Calculations on calcium hexafluorotitanate in Fm-3m (+2% biaxial strain parallel to (001), zero out-of-plane strain) with DFT-HSE06 (remark: doubtful) yield an electron effective mass of 5.09 electron masses.
Calculations on hafnium pentatelluride in Cmcm (+1.5% [001] uniaxial strain) with r2SCAN+D3(BJ) yield a mean transverse strain of -0.364 %.
With DFT-r2SCAN, we obtain for Na2ScSbTe4 in P2/m a volume of 30 Å³ per atom.
Calculations on TiRhCoGe in R3m with DFT-PBEsol yield a magnetic moment of 0.0 μB per atom.